DFT results

| formula | symmetry | case | theory | average displacement of first-nearest-neighbor atoms away from the defect site [angstrom] | max. displacement of host atoms [angstrom] |
|---|---|---|---|---|---|
| OsSi | R3 | neutral Si on the Os site (13-fold site), biaxially strained by +1% in the (111) plane, cell of 32 atoms | PBEsol | -0.024 | 0.218 |
| stannite Cu2CdSnSe4 | - | neutral Cd on the Sn site, supercell size: 32 atoms | PBEsol | 0.014 | 0.091 |
| Ti3Ta3C4Si2 | P3m1 | neutral missing Ta atom (site 1 of 3), supercell size: 48 atoms | PBE | -0.001 | 0.154 |
| TiO2 | Pnma | neutral missing O atom (2-fold site), supercell size: 24 atoms | PBE | -0.046 | 0.375 |